Calculated properties

| Compound | Space group | Case | Functional | Calculated electronic band gap [eV] |
|---|---|---|---|---|
| hexagonal ordered Cd2PtIn0.5Al0.5 | P-6m2, hexagonal | on the lattice of Mg4Pt2InAl | r2SCAN+SOC | 0.00 |